Computed values

In₈Lu₂Rh [P4/mmm, No. 123] | r²SCAN | incompressibility: 73 GPa